Simulation summary

At the PBEsol on r2SCAN+rVV10 geometries level, a (110)-oriented rock-salt MgO/BeO superlattice (repeat unit of 4 then 2 cation layers, unstressed, symmetry P21, pseudocubic cell with b ≥ a) (remark: this method missed its lab check) shows a clamped-ion permittivity ε∞,a of 3.13, an ε∞ (E ∥ b) of 3.09 and a high-frequency dielectric constant along c of 3.12.
At the ωB97M-V//ωB97X-D3(BJ) level, gaseous CaH⁻ (anion of: calcium monohydride) shows a lowest-energy spin multiplicity of 1.
At the optB88-vdW//rev-vdW-DF2 level, the reaction Rh(CH2CHCH2)(CO)2(g) + 2 H2O(g) → Rh(s) + 2 CO2(g) + 3/2 C2H2(g) + 3 H2(g) (remark: this method missed its lab check, putting depositions too far uphill) shows an electronic energy of reaction of 2.95 eV, a ΔrG at 200 °C, pi = 1 bar for every gas of 0.40 eV, a ΔrG at 300 °C, pi = 1 bar for every gas of 0.00 eV and a ΔrG at 400 °C, pi = 1 bar for every gas of -0.41 eV.
At the r2SCAN+rVV10//rev-vdW-DF2 level, AlHBr2 adsorbed on the W (110) facet (remark: the same calculation in rev-vdW-DF2 missed its lab check; some starts fell apart, so it may be short-lived) shows a surface binding energy of the adsorbate, Eb (negative if bound) of -3.37 eV and an energy of formation from Al(s), HBr(g) and H2(g) of -5.04 eV.
At the r2SCAN + a Boltzmann size-effect model level, fcc Al (monocrystalline, zero surface specularity, mean over crystallographic orientations) (remark: not checked against measurements) shows an electrical resistivity at T = 295 K for a square cross-section interconnect line with 5 nm width of 12.5 uOhm cm, an electrical resistivity at T = 295 K for a square cross-section interconnect line with 10 nm width of 7.35 uOhm cm, an electrical resistivity at T = 295 K for a square cross-section interconnect line with 20 nm width of 4.74 uOhm cm and an electrical resistivity at T = 295 K for a square cross-section interconnect line with 50 nm width of 3.14 uOhm cm.
At the RPBE//r2SCAN+rVV10 level, the etch step (*O)2(*SiH)SiH + HCl(g) → (*O)(*SiH)SiHCl + *OH (HCl breaking the Si-O back bond; O inserted in two of its back bonds) on (2×1)-reconstructed Si(100) surface with each dimer atom capped by a single H (cell area 1.18 nm²) (remark: not checked against measurements) shows an E_ads of the reactant (negative if bound) of 0.07 eV and a relative energy of the product (separated reactants = 0) of 0.19 eV.
At the PBEsol on HSE06 geometries level, the complex formed by B on the Si site and P on the Si site in α-quartz SiO2 (charge +1, spin 1/2, about C1 symmetry, nucleus: O with 2 Si at 1.59 to 1.62 Å, 2.64 Å from the atom with the most spin) shows a ¹⁷O A_iso of -1.78 MHz, a ¹⁷O anisotropic hfi parameter (A∥ − a)/2 of -8.36 MHz, a ¹⁷O quadrupole coupling constant of -5.19 MHz and a net spin within the atom's Voronoi cell of 0.050 electrons.
At the r2SCAN on HSE06 geometries level, a vacancy of C in 3C-SiC (space group F-43m) (3C polytype, charge +1, spin 1/2, about Cs symmetry) shows an integrated spin density summed over all C sites of 0.29 electrons and an integrated spin density summed over all Si sites of 0.71 electrons.
At the r2SCAN+rVV10 level, wurtzite GaN with compensating vacancies on 2.08% of the cation sites and compensating vacancies on 2.08% of the N sites (stress-free, Ga47N47 cell, single domain) (remark: not checked against measurements) shows a piezoelectric charge coefficient (d33) of 2.9 pm/V, a piezoelectric charge coefficient (d31) of -1.6 pm/V, a piezoelectric charge coefficient (d15) of -3.6 pm/V and a film piezoelectric modulus d33,f under substrate clamping, along c of 2.09 pm/V.
At the r2SCAN+rVV10 level, single cadmium adatom on suspended monolayer WSe2 (1H polytype) without defects (saddle-point geometry for through-sheet diffusion) shows a sheet deformation energy of 6.55 eV.
At the rev-vdW-DF2//r2SCAN+rVV10 level, the reaction MoO2Br2 → MoO2Br* + Br* at a full inhibitor layer of acetylacetone (enol) (bound by Hacac + OH* → C5H7O2* + H2O; 3.6 per nm²), less one molecule per cell, on a-Al2O3 with a surface OH coverage of 7.2 per nm² (surface cell area 1.11 nm²) (remark: not checked against measurements; a product has no bond to the surface, and might desorb; one patch of a glass that a learned potential made; the slab has a lower form) shows a reaction energy with the products still adsorbed, referenced to the separated reactants of -1.05 eV.
At the ωB97M-V/C-PCM//B3LYP-D4 with no outer waters level, the reaction [MoF5(OH)]⁻ + HF ⇌ [MoF6]⁻ + H2O in aqueous solution (remark: not checked against measurements, and ωB97M-V/SMD's mean absolute error on binding constants is 8.1 log units) shows a log_10 K (25 °C) of 3.2.
At the CCSD(T)//ωB97X-D3(BJ) level, the gas-phase dissociative ionization e⁻ + SnH → Sn⁺ + H + 2 e⁻ (remark: not checked against measurements) shows a 0 K thermochemical limit for the reaction of 9.65 eV.
According to r²SCAN, CsCl-type RuAl(110) with 7.9 Si/nm² at its interface with another CsCl-type RuAl(110) (stack given from the bottom upwards, close-packed rows aligned) (remark: an idealized interface) has a net Bader charge per unit area of the Si of 4.4 e/nm².
At the rev-vdW-DF2//r2SCAN+rVV10 level, the reaction N(surface) + 3/2 Cl2(g) → 3 Cl(surface) + 1/2 N2(g) on β-Si3N4(10-10) after N → 3 Cl substitution at 2.3 sites/nm² on the clean surface (1.32 nm² supercell) (remark: not checked against measurements; a rebuilt layer, which a real surface needn't reach) shows an integral reaction energy at this coverage, averaged from zero coverage of -6.37 eV.
At the r2SCAN ΔSCF on r2SCAN+rVV10 geometries level, an N atom (bonded to 2 C and Zr; one of 2 alike) of intact adsorbed Zr(NMe2)4 on Ru(0001)-(2×2) with 0.25 ML of O in hcp sites (coverage 0.99 × 10¹⁴ cm⁻²) (remark: its lab check passed, but had no case like this; the hole is probably overscreened in this small cell) shows a binding energy of the N 1s photoemission line (zero at the Fermi level, calibrated using one measured line) of 397.64 eV.